Calculated properties

* GeSnO4 (Cc): r²SCAN mean distance from the Sn site to its 4 nearest neighbours 1.941 Å